Simulation summary

Q: What does PET-OMat, by classical dynamics give for Ga₂NiZr₆ (P6̄2m, hexagonal) (element: Zr, temperature: 1200, vacancies: 2) (remark: an upper limit)?
A: The log10 of Zr's tracer diffusion coefficient (or its upper limit) at 1200 K with 2% of its sites empty, in dynamics under a universal potential is -8.13 cm²/s.